Zr2O(AsO4)2 (Cmce) by r2SCAN -> magnitude of the As quadrupole coupling constant 52.5 MHz, highest As NQR frequency 27.2 MHz
NaLiGe2Br6 (C2/c) by r²SCAN+rVV10 -> magnitude of the Li quadrupole coupling constant 0.050 MHz, highest Li NQR frequency 0.027 MHz, electric field gradient Vzz at Ge -5.00 ×10²¹ V/m², asymmetry parameter of the electric field gradient at Ge 0.43, magnitude of the Ge quadrupole coupling constant 23.7 MHz, highest Ge NQR frequency 3.89 MHz